Simulation summary

1. OH-terminated amorphous InGaZnO4 (6.9 OH nm⁻²), C atom (bonded to 3 H and N; one of 2 alike) of intact adsorbed SiH3(NMe2), coverage 0.86 per nm²: PBEsol ΔSCF on r2SCAN+rVV10 geometries (remark: not checked against measurements; one small patch, and a learned potential made the glass; the surface is metastable, as it has a lower form; partly dissociated, with a bond stretched by over 18%) core-level C 1s binding-energy shift (relative to C bonded to 3 H and N in gaseous SiH3(NMe2)) -1.11 eV